DFT results

alpha-MnSO4 | r2SCAN+U | electron effective mass mn* (density of states): 0.54 m0 | effective DOS Nc (T = 300 K): 1e+19 per cm³ | ΔE to next CB (same spin): 0.24 eV | hole eff. mass: 5.3 m0 | hole DOS mass mdh: 14 m0 | effective density of states in the valence band at room temperature: 1.4e+21 per cm³
Ti2ZnN [R-3m, No. 166] | r²SCAN | elastic constant C11: 305 GPa | elastic constant C12: 48.8 GPa | elastic constant C13: 100 GPa | elastic constant C33: 251 GPa | elastic constant C44: 82.4 GPa | elastic constant C14: 47.5 GPa
RhZnIn [Cmcm, No. 63] | r²SCAN | calculated electronic band gap: 0.0 eV
Ca2AgGe3 [Fddd, No. 70] | r²SCAN | average Bader charge of Ca: 1.42 e | average Bader charge of Ag: -0.60 e | average Bader charge of Ge: -0.75 e
TaV2Al4 [I4/mmm, No. 139] | r²SCAN | real relative permittivity (n² − k²) at 633 nm: 11 | imaginary part of the dielectric constant at a wavelength of 633 nm: 22
AuInS2 [I-42m, No. 121] | r2SCAN+rVV10 | per-atom electron population of the occupied Au(5d) states: 9.5 | VBM-referenced center of mass of the occupied Au 5d partial DOS: -3.01 eV | per-atom electron population of the occupied In(5s) states: 1.0 | VBM-referenced center of mass of the occupied In 5s partial DOS: -6.05 eV | per-atom electron population of the occupied In(5p) states: 1.6 | per-atom electron population of the occupied S(3p) states: 4.6
Bi2OS2 [Ibam, No. 72] | r2SCAN+rVV10 | electron effective mass along a: 0.19 m0 | electron effective mass along b: 0.57 m0 | effective electron mass in the c direction: 0.69 m0
La4Rh3Pd [Pmm2, No. 25] | r²SCAN | density of states at the Fermi level: 0.40 per eV per atom